Within DFT-PBE, NbWSe2Te2 in P3m1 (remark: doubtful: the average over energy may be far from the value at the Fermi level itself, and can even change the other way) is found to have a density of states within about 0.4 eV of the Fermi level of 0.453 states/eV per atom. Within DFT (LDA), Au substituting for Hg (next to 3 S and 1 Te) in Hg2STe in R3m (1 in 14) is found to have a density of states within about 0.4 eV of the Fermi level of 0.161 states/eV per atom. Within DFT-PBE, NbTaN<sub>2</sub> in Cm is found to have a density of states within about 0.4 eV of the Fermi level of 0.090 states/eV per atom. Ni<sub>4</sub>Pd in C2/m was studied in DFT (LDA), where its density of states within about 0.4 eV of the Fermi level equals 1.642 states/eV per atom, its spin polarisation near the Fermi level equals -60.11 % and its largest spin moment on one atom equals 0.705 μB.